Computed values

Sc2NbVO8 in Amm2; HSE06; median energy of the optical transitions: 9.264 eV; energy of mixing from ScVO4 and ScNbO4 in the Cmcm structure: 7.371 meV/atom